Q: What does PBEsol give for anatase TiO2 with 1 Ba for Ti and 1 O vacancy in 12 formula units (lowest arrangement found, stress-free, space group P1, the ideal anatase cell's axes a ≤ b) (remark: not checked against measurements; the anatase cell is partly reconstructed; includes local shifts around the defects)?
A: The mean Ti polar displacement along the a axis is 0.051 angstrom, the average polar displacement of Ti along b is 0.002 angstrom, the polar displacement parallel to c averaged over titanium sites is 0.040 angstrom and the ionic polarization P_ion (nominal charges) is 14.2 μC cm⁻².

Q: What does r2SCAN + spin-orbit coupling + Boltzmann transport with a constant mean free path give for Pt5P2 in C2/c, monoclinic (r2SCAN-relaxed structure, b < c < a) (remark: the same calculation in r2SCAN missed its lab check; a component's sign depends on the scattering that is assumed)?
A: The low-field ordinary Hall constant at 295 K, averaged over field directions (positive if hole-like) is 1.23 ×10⁻¹⁰ m³/C.

Task: estimate the ωB97X-D3(BJ) result for gaseous TiFCl2 (name: dichlorofluorotitanium).
Answer: Ti partial atomic charge (Hirshfeld) 0.59 e, F partial atomic charge (Hirshfeld) -0.23 e, Hirshfeld charge q(Cl) per atom -0.18 e, Hirshfeld spin population ρ_spin(Ti) 0.99, Hirshfeld spin population ρ_spin(F) 0.00 and Hirshfeld spin population per Cl atom 0.01

Task: estimate the G0W0@r2SCAN + r2SCAN+rVV10 relaxation energies result for substitutional H on the As site in ordered In0.75Al0.25As in P-43m, cubic (alloy with ordered site occupancies) (remark: spin-orbit coupling matters here, and is left out; not converged with the cell's size; not checked against measurements).
Answer: (+2/0) CTL above the VBM 0.44 eV

Q: What does r2SCAN give for migration of the C interstitial in beta-gallium oxide (path: the lowest for long-range travel along one line, charge +4) (remark: a rival form or path lies close; not checked against measurements)?
A: The energy barrier to migration with the cell volume changed hydrostatically by -1.5% is 1.420 eV, the energy barrier to migration with the cell volume changed hydrostatically by +1.5% is 1.434 eV, the activation energy for migration under -2% biaxial strain in the (001) plane is 1.452 eV, the activation energy for migration under +2% biaxial strain in the (001) plane is 1.443 eV, the migration energy at -1% strain under uniaxial stress along [100] is 1.420 eV and the migration energy at +1% strain under uniaxial stress along [100] is 1.433 eV.

Task: estimate the ωB97M-V without VV10//ωB97X-D3(BJ) result for gaseous IrOBr2 (name: dibromooxoiridium) (remark: not checked against measurements).
Answer: rotationally averaged electronic polarisability in the static limit 12.8 Å^3

Q: What does LDA give for polar orthorhombic (Pca21) Hf0.5Zr0.5O2 with Al on 6.25% of the cation sites, compensating vacancies on 1.56% of the O sites and uncompensated vacancies on 1.56% of the O sites (stress-free, one quasi-random Hf15Zr15Al2O62 cell, uniform polarization reversal with oxygen crossing the cation planes, through Pbcm) (remark: the same calculation in r2SCAN+rVV10 missed its lab check; real films switch at far lower fields)?
A: The intrinsic switching field from the maximum slope of the energy path, forward is 17.6 MV/cm and the homogeneous-switching coercive field from the path's steepest slope, backward is 15.4 MV/cm.

Q: What does r2SCAN give for migration of the Na interstitial in sinoite (disilicon dinitride oxide) (path: the lowest for long-range travel along one line, charge +1) (remark: not checked against measurements)?
A: The barrier height for migration is 0.52 eV, the migration volume ΔVm = ∂Em/∂P is 4.1 Å^3, the strain derivative of the migration barrier for biaxial strain in the (001) plane (tensile positive) is -51 meV/% and the dE_m/dε (uniaxial stress ∥ [100], tensile ε > 0) is 16 meV/%.